compound  space group  system  functional  remark  result
VPd3  Pm-3m  +1% biaxial strain in the (001) plane  DFT-PBEsol  -  average DOS within approximately ±0.2 eV of the Fermi level 1.179 states/eV per atom; DOS spin polarization near EF 88.14 %; maximum spin magnetic moment on a single atom 1.281 μB; energy difference ΔE with respect to the unstrained lattice 2.312 meV per atom; half-trace of the in-plane stress tensor (compression negative) 2.677 GPa
NbWIr₆  P6̄m2  -  DFT (LDA)  -  average DOS within approximately ±0.2 eV of the Fermi level 0.465 states/eV per atom
GdHfN2  R-3m  -  PBEsol+SOC  -  average DOS within approximately ±0.2 eV of the Fermi level 0.263 states/eV per atom; maximum spin magnetic moment on a single atom 6.685 μB; maximum on-site orbital magnetic moment (absolute value) 0.038 μB
Nb₆FeRh  Pm3̄  -  DFT-PBEsol  -  average DOS within approximately ±0.2 eV of the Fermi level 0.757 states/eV per atom; isotropic shear modulus μ (Hill approximation) 87.55 GPa; Young's modulus (Voigt–Reuss–Hill average) 231.5 GPa; C11 409.1 GPa; C12 120.7 GPa; C44 61.92 GPa
Cu₅NiSn₂  R3m  -  DFT (r2SCAN)  -  average DOS within approximately ±0.2 eV of the Fermi level 0.296 states/eV per atom
CrCu₇  Fm3̄m  -  vdW-DF2  -  average DOS within approximately ±0.2 eV of the Fermi level 0.356 states/eV per atom; DOS spin polarization near EF -27.94 %; maximum spin magnetic moment on a single atom 3.552 μB
HNiS₂  Pmn2₁  -  r²SCAN+rVV10  -  average DOS within approximately ±0.2 eV of the Fermi level 0.220 states/eV per atom
antiperovskite Sc₃InN  Pm3̄m  -  HSEsol  -  average DOS within approximately ±0.2 eV of the Fermi level 0.385 states/eV per atom
Ge₅Si₄C  Imm2  biaxially strained by -0.5% in the (001) plane  BEEF-vdW  -  average DOS within approximately ±0.2 eV of the Fermi level 0.076 states/eV per atom
V3Al  P4/mmm  -  HSEsol  -  average DOS within approximately ±0.2 eV of the Fermi level 0.463 states/eV per atom; Fermi-surface average of vF 3.283 10⁵ m/s; energy difference ΔE with respect to the P63/mmc phase -80.63 meV per atom
Hf₂Zr₃N₄  P3̄m1  -  DFT-PBEsol  doubtful  average DOS within approximately ±0.2 eV of the Fermi level 0.474 states/eV per atom
D0a TaNi₃  -  -  hybrid DFT (HSE06)  -  average DOS within approximately ±0.2 eV of the Fermi level 0.344 states/eV per atom
AuPTe  Cm  -  M06-SX  -  average DOS within approximately ±0.2 eV of the Fermi level 0.185 states/eV per atom; Fermi-surface average of vF 8.213 10⁵ m/s
Hf₄PtGa  I422  -  DFT-PBEsol  -  average DOS within approximately ±0.2 eV of the Fermi level 0.983 states/eV per atom
hcp cadmium  P6₃/mmc  P = 4.5 GPa  rSCAN  -  average DOS within approximately ±0.2 eV of the Fermi level 0.234 states/eV per atom
Ti7Ni  Im-3m  -  DFT-PBEsol  -  average DOS within approximately ±0.2 eV of the Fermi level 1.987 states/eV per atom; isotropic shear modulus μ (Hill approximation) 27.12 GPa; Young's modulus (Voigt–Reuss–Hill average) 75.80 GPa; C11 141.8 GPa; C12 114.1 GPa; C44 42.36 GPa
Rh₅AgP  P4/mmm  -  DFT-PBEsol  -  average DOS within approximately ±0.2 eV of the Fermi level 1.061 states/eV per atom
Hf2Sn  I4/mmm  +3% biaxial strain in the (001) plane, other dimensions held  hybrid DFT (HSE06)  doubtful: the average over energy may be far from the value at the Fermi level itself, and can even change the other way  average DOS within approximately ±0.2 eV of the Fermi level 0.310 states/eV per atom
Mn₂AuSnS₄  I4̄2m  -  vdW-DF-C09  -  average DOS within approximately ±0.2 eV of the Fermi level 0.556 states/eV per atom; maximum spin magnetic moment on a single atom 3.728 μB
Co₅Al₄  I4/mmm  biaxially strained by -4.5% in the (001) plane  DFT (LDA)  -  average DOS within approximately ±0.2 eV of the Fermi level 1.175 states/eV per atom; DOS spin polarization near EF -38.72 %; maximum spin magnetic moment on a single atom 0.609 μB
CaAu₅Si₂  Immm  uniaxial strain ∥ [010]: +0.5%  rMS-RPBEl  -  average DOS within approximately ±0.2 eV of the Fermi level 0.309 states/eV per atom
C15 uranium dialuminide  -  uniaxial strain ∥ [001]: +2%  hybrid DFT (HSE06)  -  average DOS within approximately ±0.2 eV of the Fermi level 0.327 states/eV per atom; DOS spin polarization near EF -18.46 %; maximum spin magnetic moment on a single atom 2.534 μB
Hg2Sn2AsSb3  C2  -  DFT-PBEsol  -  average DOS within approximately ±0.2 eV of the Fermi level 0.071 states/eV per atom
CaFe₃O₄  Pm3̄m  uud state  DFT-PBEsol  -  average DOS within approximately ±0.2 eV of the Fermi level 1.279 states/eV per atom; DOS spin polarization near EF -10.89 %; maximum spin magnetic moment on a single atom 3.382 μB; energy referenced to the calculation started from parallel spins 168.8 meV per Fe atom